DFT results

## Cs₄PCl in P-6m2
DFT (PBE) results
volume: 45.4 Å³/atom

## PtCoNi₂Si₄ in Pm
DFT (PBEsol) results
volume: 12.5 Å³/atom